First-principles data

## orthorhombic BaLaPt2Si6 (space group Amm2)
r²SCAN results
shear elastic modulus: 64 GPa
tensile modulus: 160 GPa